Computed values

Crystal  System  Theory  Remark  Result
solid Zn(C14H28N3OS)2 (C14H28N3OS has SMILES CC(C)N(C(=O)N=C([S-])N(C(C)C)C(C)C)C(C)C)  molecular solid, SG P21, 2 f.u./primitive cell  rev-vdW-DF2  this method missed its lab check on differences between like compounds; melting and decomposition are ignored; this method overstates metal-organics' vapor pressures, on average over tenfold; a very soft mode may overstate the entropy and pressure; this functional's sublimation energies depend on the pseudopotentials  log10 of the vapor pressure in Pa at 25 °C -11.4; log10 of the vapor pressure in Pa at 200 °C 0.3; log10 of the vapor pressure in Pa at 250 °C 2.2; log10 of the vapor pressure in Pa at 300 °C 3.8; T_sub at a vapor pressure of 1 Torr 521 K
NbOCl3 (solid)  one-dimensional polymer, space group P-421m, primitive-cell Z = 4  PBE0-D4//rev-vdW-DF2  the same calculation in rev-vdW-DF2 missed its lab check on differences between like compounds; melting and decomposition are ignored; the crystal's vibrations may need more k-points  log10 of the vapor pressure in Pa at 25 °C -3.6; log10 of the vapor pressure in Pa at 125 °C 1.2; log10 of the vapor pressure in Pa at 175 °C 2.8; log10 of the vapor pressure in Pa at 225 °C 4.0; T_sub at a vapor pressure of 1 Torr 426 K
Yb(C5H5)3 (solid)  molecular solid, SG P212121, 4 f.u./primitive cell  r²SCAN+rVV10//rev-vdW-DF2  the same calculation in rev-vdW-DF2 missed its lab check on differences between like compounds; melting and decomposition are ignored  log10 of the vapor pressure in Pa at 25 °C -5.7; log10 of the vapor pressure in Pa at 125 °C -0.3; log10 of the vapor pressure in Pa at 175 °C 1.4; log10 of the vapor pressure in Pa at 225 °C 2.8; T_sub at a vapor pressure of 1 Torr 473 K
solid Ta(C9H20N3)(NMe2)4 (C9H20N3 has SMILES CCN=C([N-]C(C)(C)C)N(C)C)  molecular crystal, space group P21/c, 4 formula units per primitive cell  r²SCAN-D4//rev-vdW-DF2  the same calculation in rev-vdW-DF2 missed its lab check on differences between like compounds; melting and decomposition are ignored; this method overstates metal-organics' vapor pressures, on average over tenfold  log10 of the vapor pressure in Pa at 25 °C -2.0; log10 of the vapor pressure in Pa at 125 °C 2.7; log10 of the vapor pressure in Pa at 175 °C 4.3; log10 of the vapor pressure in Pa at 225 °C 5.5; T_sub at a vapor pressure of 1 Torr 382 K
GeH4 (solid)  molecular solid, SG P212121, 4 f.u./primitive cell  r²SCAN-D4//rev-vdW-DF2  the same calculation in rev-vdW-DF2 missed its lab check on differences between like compounds; melting and decomposition are ignored  log10 of the vapor pressure in Pa at -175 °C 3.2; log10 of the vapor pressure in Pa at -125 °C 5.9; log10 of the vapor pressure in Pa at 25 °C 8.4; T_sub at a vapor pressure of 1 Torr 87 K
ZnCl2 (solid)  framework structure, space group P21/c, 12 formula units per primitive cell  rev-vdW-DF2  this method missed its lab check on differences between like compounds; melting and decomposition are ignored; this functional's sublimation energies depend on the pseudopotentials  log10 of the vapor pressure in Pa at 25 °C -8.6; log10 of the vapor pressure in Pa at 250 °C 0.9; log10 of the vapor pressure in Pa at 300 °C 1.9; log10 of the vapor pressure in Pa at 350 °C 2.8; T_sub at a vapor pressure of 1 Torr 583 K
solid Sn(tBu)Cl3  molecular solid, P21/m, 2 f.u. per primitive cell  r²SCAN+rVV10//rev-vdW-DF2  the same calculation in rev-vdW-DF2 missed its lab check on differences between like compounds; melting and decomposition are ignored  log10 of the vapor pressure in Pa at 25 °C 0.4; log10 of the vapor pressure in Pa at 75 °C 2.5; log10 of the vapor pressure in Pa at 125 °C 4.1; T_sub at a vapor pressure of 1 Torr 337 K
solid Ga2(C8H15N2)2(Et)4 (C8H15N2 has SMILES CCC(C)N=C1CCC[N-]1)  molecular solid, space group: P21/c, formula units per primitive cell: 2, packing: hypothetical, from the Al analog  r²SCAN+rVV10//rev-vdW-DF2  the same calculation in rev-vdW-DF2 missed its lab check on differences between like compounds; melting and decomposition are ignored  log10 of the vapor pressure in Pa at 25 °C -4.0; log10 of the vapor pressure in Pa at 75 °C -0.8; log10 of the vapor pressure in Pa at 125 °C 1.6; log10 of the vapor pressure in Pa at 175 °C 3.4; T_sub at a vapor pressure of 1 Torr 411 K